Task: estimate the r²SCAN+rVV10 result for the reaction Si-O + HBr → Si-Br + H-O of one molecule with one Si-O bond in glassy La2Si2O7 (at one 1.66 Å bond picked as typical, with the attacked Si bonded to 4 O, and the leaving O to 2 Si at an angle of 118° to the bond) (remark: not checked against measurements; a learned potential made the glass; other bonds change too; the search is unsure in glasses with a metal).
Answer: reactant complex energy with respect to the isolated molecule and the empty glass 1.91 eV

Task: estimate the r2SCAN result for a Ga atom (bonded to 5 O; 3.85 Å from the defect) at an O vacancy with one H 3.0 Å away (charge -1; as H on metal; the missing O was bonded to 2 Ga and 2 Zn; the metals nearest to the vacant site are Ga at 1.1 Å, Ga at 1.7 Å, Zn at 2.5 Å, Ga at 3.2 Å and Zn at 3.4 Å) in amorphous Ga-Zn oxide (Ga:Zn = 2:1) (remark: not checked against measurements; a learned potential made the glass; metals trap two of the electrons; includes a lasting rearrangement of the glass; without the cell's charged background, about 0.2 eV higher per unit of positive charge; with the core hole its sign may differ).
Answer: Ga 1s binding energy shift in the initial-state approximation, relative to the Ga mean in the pristine film -0.48 eV and initial-state Ga 1s core-level binding energy shift relative to the same atom in the defect-free structure -0.45 eV

Task: estimate the HISS result for an N vacancy with added 2 H near the interface of Al2O3 on GaN(0001) (4.1 Å into the GaN from interface 1, the Ga face, (0001), of GaN against Al2O3) (remark: one site in one model; not checked against measurements).
Answer: EB (positive = exothermic binding) from 2 atomic H, same charge +3 on both sides of the reaction 5.31 eV, EB (positive = exothermic binding) from 2 atomic H, same charge +2 on both sides of the reaction 3.92 eV, EB (positive = exothermic binding) from 2 atomic H, same charge +1 on both sides of the reaction 4.53 eV, EB (positive = exothermic binding) from 2 atomic H, same charge 0 on both sides of the reaction 4.20 eV, EB (positive = exothermic binding) from 2 atomic H, same charge -1 on both sides of the reaction 4.16 eV and E_bind (positive = bound) referenced to 2 H atoms in vacuum, EF = EV of GaN 5.31 eV

Task: estimate the rev-vdW-DF2//r²SCAN+rVV10 result for Mo(CO)6 on clean GaAs(110) (coverage 0.74 per nm², intact) (remark: the same calculation in r2SCAN+rVV10 missed its lab check).
Answer: ΔE_ads (negative means binding) -0.41 eV

Task: estimate the DD-PBE0 on HSE06 geometries result for Bi on Si's site in beta-Si3N4 [P63/m] (charge 0, spin 1/2, about Cs symmetry, nucleus: Si with 4 N at 1.69 to 1.76 Å, 3.97 Å from the atom with the most spin) (remark: this charge is never the stable one).
Answer: Voronoi spin population of the atom 0.005 electrons

Q: What does optB86b-vdW on r²SCAN geometries give for interstitial germanium (Ge_i) diffusion in HfC [Fm-3m, No. 225] (remark: not checked against measurements)?
A: The activation energy for migration in three dimensions is 3.03 eV, the solution energy at the highest saddle point, relative to bulk Ge is 9.67 eV, the true interstitial energy above the ground-state configuration on a host lattice site is 1.23 eV and the activation energy for migration as a true interstitial, with no stop on a host atom's site is 1.79 eV.

Q: What does r2SCAN give for Co migration by the vacancy mechanism in ZrC [Fm-3m] (on Zr's site, paired with a vacancy of Zr)?
A: The Bader charge on Co in the most stable configuration is 0.49 e, the μ(Co) in the lowest-energy state is 0.82 μ_B, the ground-state relaxation volume is 2.4 Å3 and the shortest Co-C distance in the lowest-energy state is 1.76 Å.

Task: estimate the r²SCAN+rVV10 result for polar orthorhombic ZrO2 (space group 29) with cation-site Nd at 6.25% and compensating O vacancies on 1.56% of the O sublattice ((111) film at -2% biaxial strain, one quasi-random Zr30Nd2O63 cell, uniform polarization reversal with the polar and spacer layers swapping roles) (remark: not checked against measurements).
Answer: ferroelectric switching barrier 37.1 meV per formula unit, energy offset of the reversed-polarization state from the starting state, without dopant migration 26.3 meV per formula unit, ½ΔP on switching, c-axis component 50.4 μC/cm² and out-of-plane spontaneous polarization 30.1 μC/cm²

Task: estimate the G0W0@ωB97X-D3(BJ)//ωB97X-D3(BJ) result for gaseous Ti(NHtBu)(OMe)3 (name: (tert-butylamido)trimethoxotitanium) (remark: not checked against measurements).
Answer: IE of occupied level 7, numbered from the top with degenerate levels merged 12.0 eV, IE of occupied level 8, numbered from the top with degenerate levels merged 12.2 eV, IE of occupied level 9, numbered from the top with degenerate levels merged 13.0 eV, IE of occupied level 10, numbered from the top with degenerate levels merged 13.1 eV, IE of occupied level 11, numbered from the top with degenerate levels merged 13.8 eV and IE of occupied level 12, numbered from the top with degenerate levels merged 14.1 eV

Q: What does PBEsol on HSE06 geometries give for the magnesium-nitrogen pair (Mg_Al–N_O) in corundum (Al2O3) (charge +3, spin 1/2, about C1 symmetry, nucleus: Al with 6 O at 1.84 to 1.97 Å, 2.73 Å from the atom with the most spin)?
A: The ²⁷Al quadrupolar coupling constant is 3.11 MHz and the Voronoi spin population of the atom is 0.009 electrons.

Q: What does rev-vdW-DF2 give for the elementary step cyclo[C(CH3)(SiCl2)CHCHCHCH]* → MeCp* + SiCl2* on ScSi(010) with mixed Sc/Si termination (cell axes ordered c < a < b) (remark: this method missed its lab check; the path may rise further; the barrier may be far too high, as the path may not begin at the reactant's lowest pose; only an estimate, as no saddle converged; further bonds break past the saddle)?
A: The activation energy (Ea) relative to the adsorbed reactant state is 0.26 eV.

Task: estimate the r²SCAN+rVV10 result for Pd on Sb's site in orthorhombic Sb2Se3 [Pnma] (on the 4c site with 5 Se neighbours at a mean 2.84 Å).
Answer: shortest Pd–Se separation, defect charge +1 2.43 Å, displacement of Pd from the lattice site in charge state +1 0.31 Å, shortest Pd–Se separation, defect charge 0 2.52 Å, displacement of Pd from the lattice site in charge state 0 0.32 Å, shortest Pd–Se separation, defect charge -1 2.50 Å and displacement of Pd from the lattice site in charge state -1 0.15 Å